With r2SCAN+rVV10, we obtain for SrSn$_2$As$_2$ in R$\bar{3}$m, No. 166 an imaginary part of the dielectric constant due to interband transitions at 3 eV of 26 and an imaginary part of the dielectric constant due to interband transitions at 5 eV of 6.1.